{"compound": "zinc telluride", "system": "temperature: 300, mass of: Zn, mass: 4.0", "method": "Boltzmann equation in r2SCAN, with Zn's mass set to 4", "average lattice thermal conductivity at 300 K (BTE, r2SCAN) with the atomic mass of one element changed [W m⁻¹ K⁻¹]": 40.20, "phonon thermal conductivity κph in the highest-κ direction at 300 K, from the Boltzmann equation with r2SCAN and a modified mass for one element [W m⁻¹ K⁻¹]": 40.20, "lowest directional κL at 300 K (r2SCAN, phonon BTE, mass of one element altered) [W m⁻¹ K⁻¹]": 40.20, "lattice thermal conductivity anisotropy κ_max/κ_min at 300 K with one element's mass changed (BTE, r2SCAN)": 1.00, "mean phonon thermal conductivity of the isotopically pure crystal at 300 K from the Boltzmann transport equation in r2SCAN, with the mass of one element altered [W m⁻¹ K⁻¹]": 49.21, "mean phonon Γ/ω at 300 K (r2SCAN BTE, atomic mass of one species altered) [%]": 1.90}
{"compound": "Zr2Mo2C3", "space_group": "R-3m", "method": "r2SCAN", "width of the spectral range with hyperbolic behavior [eV]": 0.00, "CIE 1976 a,b chroma": 3, "CIE 1976 lightness (L*)": 73, "CIE a*": 1, "b* component in CIE L*a*b* color space": -3, "smallest principal value of ħω_p [eV]": 4.69}
{"compound": "TiTaSbO6", "space_group": "P-1", "method": "r2SCAN", "magnetic moment [μB per atom]": 0.00}
{"compound": "Mg2MnGa3", "space_group": "Cmcm", "method": "r2SCAN", "formation energy per atom [eV/atom]": -0.20}
{"compound": "Cs2Gd4Cu4S9", "space_group": "C2/m", "method": "r2SCAN", "compression modulus [GPa]": 42}
{"compound": "Ba3Ag3Cd8", "space_group": "Immm", "method": "r2SCAN", "V/N [Å³/atom]": 27.0}
{"compound": "cadmium pyroborate", "space_group": "P-1", "method": "Boltzmann equation in r2SCAN", "ratio of coherence conductivity κc to total lattice thermal conductivity κL at 300 K (BTE with the r2SCAN functional) [%]": 16.31, "κph anisotropy (most conductive over least conductive direction) at T = 300 K in r2SCAN": 1.54, "lattice thermal conductivity along the least conductive direction at 300 K (r2SCAN) [W m⁻¹ K⁻¹]": 1.99, "mean fractional phonon linewidth ⟨Γ/ω⟩ at T = 300 K from r²SCAN [%]": 4.2, "mean κ_lat at T = 300 K obtained by solving the phonon Boltzmann equation with r2SCAN force constants [W m⁻¹ K⁻¹]": 2.42}
{"compound": "Cu2BeSnTe4", "space_group": "I-42m", "method": "r2SCAN", "magnetic moment [μB per atom]": 0.00}
{"compound": "Y6PtS5 (11-1)", "space_group": "C2/m", "method": "r2SCAN", "surface energy per unit area [J/m2]": 1.03}
{"compound": "Sr3ZnIn", "space_group": "P21/m", "system": "spin-orbit: if heavy", "method": "phonons alone in r2SCAN, at 300 K", "resistivity due to electron-phonon scattering at 300 K [micro-ohm cm]": 89.71, "r2SCAN electron mean free path at 300 K, including any spin-orbit correction [nm]": 3.7}
{"compound": "Zr6ON2", "space_group": "P-31m", "system": "(10-11) surface", "method": "r2SCAN", "work function Φ [eV]": 2.95}
{"compound": "Li2CdSnS4", "space_group": "Pmn21", "method": "r2SCAN", "maximum directional lattice thermal conductivity at 300 K from the Boltzmann transport equation with r2SCAN [W m⁻¹ K⁻¹]": 7.81}